DFT results

[GGA-PBEsol] PdRh (space group R-3m), 1 + 1 superlattice: density of states within about 0.4 eV of the Fermi level = 1.636 states/eV per atom, Drude plasma energy (mean over directions) = 7.805 eV, Drude plasma energy (in the basal plane) = 7.685 eV, Drude plasma energy (along c) = 8.039 eV, resistivity times mean free path, ρλ (mean over directions) = 3.909 10⁻¹⁶ Ω m², resistivity times mean free path, ρλ (in the basal plane) = 3.997 10⁻¹⁶ Ω m²